a free-standing (-111) film of 6 cation layers cut from monoclinic (P21/c) ZrO2, bare, doped with 1 Nb for Zr and 1 N for O per 44 Å² cell, dopants in the second cation layer / one-shot HSE06 on r2SCAN+rVV10 orbitals and geometries (remark: the same calculation in r2SCAN+rVV10 missed its lab check) / E_seg (vs. film center, < 0 favorable): -0.167 eV per Nb